At the PBE+D3 level, MgSbSe3 (space group R-3) shows a hole conductivity effective mass (directional harmonic mean) of 0.823 m_e.
At the PBEsol level, Ni2GeSi (space group Pmn21) (-0.75% uniaxial strain along [001]) shows a d_max from Ni to its first coordination shell of 2.827 Å and an average lateral strain of 0.246 %.
According to PET-OMAD-S (machine-learned potential), MoRh (space group R-3m) has a minimum optical phonon frequency ω_min at the Γ point (imaginary modes negative) of 113.9 cm-1.
At the rev-vdW-DF2 level, MoSSe (space group P-6m2) shows a lattice parameter a of 3.232 Å, a c lattice constant of 12.67 Å, a mass density of 5.995 g/cm³, a mean NN distance of 2.476 Å, a minimum first-shell coordination distance d_min of S of 2.425 Å and a d_max from S to its first coordination shell of 2.425 Å.
At the PBE level, Cd8S4Se3Te (space group Pm) (-1% uniaxial strain along [001]) (remark: doubtful: the gap is so narrow that the bands may be inverted) shows an electron effective mass of 0.07 m_e.
At the MACE-MPA-0 (machine-learned potential) level, CaMg4Y (space group F-43m) shows a VRH shear modulus G of 23.61 GPa, a modulus of elasticity (Hill average) of 57.94 GPa, a C11 of 62.61 GPa, a C12 of 21.75 GPa and a C44 of 26.01 GPa.
At the MACE-MPA-0 (machine-learned potential) level, Ga4PAsSb2 (space group Cm) shows a V/N of 25.7 Å^3/atom.
At the PBE level, ordered ZnS0.5Se0.5 (space group P-4m2) shows a computed direct band gap of 1.667 eV.
At the LDA+SOC level, KAs2 (space group Fd-3m) shows a computed Eg of 0.00 eV.
According to PBE, h-boron nitride (space group P6_3/mmc) (-1.6% uniaxial deformation along [11-20]) (remark: doubtful: the cell may not be fully relaxed) has a hole conductivity effective mass (directional harmonic mean) of 0.944 m_e.
At the PBEsol level, MnB2 (manganese diboride) (space group P6/mmm) shows a computed Eg of 0.00 eV. As measured, MnB2 (P6/mmm) has a band gap of 0 eV (a metal, no gap).
According to PBEsol, In2AlAs2Sb (space group Imm2) (under biaxial strain of +1.2% in the (010) plane) has a V/N of 28.8 Å^3/atom.
At the MACE-MPA-0 (machine-learned potential) level, Hf3Nb3C4 (space group P3m1) (remark: without LO-TO splitting) shows a highest-frequency Γ mode without LO–TO splitting of 586 cm-1.
According to r2SCAN, Cs2PbO3 (space group Cmcm) has a V/N of 22.6 Å^3/atom.
According to WC, In2Ag3Sn2 (space group C2/m) (remark: doubtful: it includes the strain energy of another functional's geometry) has a formation energy per atom of 0.03 eV atom⁻¹.
At the PET-MAD-S 1.6+D3(BJ) (machine-learned potential) level, Ag2CaH2Cl2 (space group P4/mmm) shows a V/N of 21.0 Å^3/atom.
At the PBE level, Li3SrAlTe4 (space group P-43m) (under biaxial strain of -1% in the (001) plane) shows an electron effective mass of 0.31 m_e.
At the r2SCAN level, ordered Cd0.5Zn0.5Te (space group P3m1) shows a computed Eg of 1.26 eV.
At the HSE06@PBE level, SrCaMoWO8 (space group I-4) (+3% biaxial strain in the (001) plane, other dimensions held) shows a computed direct band gap of 5.590 eV.
According to LDA, Y3BiO4Se2 (space group Amm2) (under biaxial strain of +0.5% in the (010) plane) has an electron effective mass of 0.98 m_e.
At the MACE-MPA-0 (machine-learned potential) level, Co3Au3InSn (space group Pmm2) shows a formation energy per atom of 0.26 eV atom⁻¹.
According to PBE, cubic barium titanate (under biaxial strain of +2% in the (001) plane) has a ΔE vs. the undeformed cell of 9.160 meV per atom and an average in-plane stress (σxx + σyy)/2 (tensile > 0) of 5.522 GPa.
At the PBE level, Ga3As2Bi (space group I-4m2) shows a compression modulus of 49 GPa.
According to PBE, BeCd2ZnSe4 (space group Pm) (under biaxial strain of -0.75% in the (100) plane) has a lattice parameter a of 6.858 Å, a unit-cell parameter b of 4.058 Å, a c lattice constant of 7.034 Å, a mass density of 5.218 g/cm³, a mean NN distance of 2.412 Å and a minimum first-shell coordination distance d_min of Cd of 2.601 Å.
According to PBE, TaGeSi (space group I4mm) (+1% uniaxial deformation along [110]) has a computed Eg of 0.00 eV. In experiments on unstrained TaGeSi (phase not stated), the band gap is 0 eV (metallic, no gap).
At the HSE06@PBE level, Ba4HfSnO8 (space group C2/m) shows a computed Eg of 5.04 eV.
According to r2SCAN, AlNbO4 (aluminum niobate) (space group Pbcn) (under biaxial strain of +1.2% in the (001) plane) has an εs of 91.3. As measured, unstrained AlNbO4 (C2/m) has a static permittivity of 12 (ceramic, at microwave frequency).
According to GFN1-xTB (tight binding), ordered Sn0.25Ge0.75 (space group P-3m1) (remark: without LO-TO splitting) has a highest-frequency Γ mode without LO–TO splitting of 245 cm-1.
At the PBE level, vacancy-ordered double perovskite rubidium hexachlorotellurate (space group Fm-3m) (under biaxial strain of -1.2% in the (001) plane) (remark: doubtful) shows a hole conductivity effective mass (directional harmonic mean) of 2.151 m_e.
At the r2SCAN level, Hf3CN2 (space group P2_1/m) (under biaxial strain of -1% in the (001) plane) shows a DOS within ~0.4 eV of EF of 0.242 states/eV per atom, a ΔE vs. the undeformed cell of 4.443 meV per atom and an average in-plane stress (σxx + σyy)/2 (tensile > 0) of -5.825 GPa.
According to rev-vdW-DF2, PbZnO2 (space group P4/nmm) has a V/N of 16.1 Å^3/atom.
At the PBEsol level, RuCuNi (space group I4mm) shows a formation energy per atom of 0.18 eV atom⁻¹.